Computed values

compound & symmetry & method & result \\
\hline
Hf2Ta3VC4 & C2 & r²SCAN & mean distance from V to its 4 nearest neighbours 2.085 Å; mean distance from Ta to its 4 nearest neighbours 2.162 Å \\
Sc$_{2}$V$_{2}$O$_{7}$ & C2/m & r²SCAN & mean distance from V to its 4 nearest neighbours 1.801 Å \\
ScV$_{3}$O$_{4}$Br$_{4}$ & Fmm2 & r2SCAN+D3(BJ) & mean distance from V to its 4 nearest neighbours 2.039 Å \\